cubic AgI(100)/monoclinic TaON(11-1) interface
functional: r²SCAN+rVV10
work of separation: 0.393 J/m²
shortest distance across: 2.31 Å
interface dipole: 0.555 eV

orthorhombic Co<sub>2</sub>Si(001)/tetragonal Ta<sub>2</sub>Se(001) interface
functional: r²SCAN+rVV10
work of separation: 0.956 J/m²
shortest distance across: 2.32 Å
contact potential: 0.971 eV